compound; system; method; electronic density of states near the Fermi level (within about 0.4 eV) [states/eV per atom]; DOS spin polarization near E_F [%]; total spin magnetic moment of the cell [μB]; highest spin moment of any atom [μB]
B20 CrSi; neutral interstitial H atom, 32-atom host supercell; DFT-PBE; 0.934; 6.20; 3.827; 0.398